Computed values

- AuAgBaF12 [Pmm2]: vdW-DF-cx (remark: doubtful: the cell and its end members may not have kept one structure) enthalpy of mixing ΔH_mix from the P-4m2 end members BaAu2F12 and BaAg2F12 -3.949 meV atom⁻¹